DFT results

formula  space group  theory  density [g/cm³]  energy above competing phases [meV/atom]  states at Fermi level [per eV per atom]
CsTaNbTe4  Pmm2  vdW-DF3-opt2  6.58  30  0.53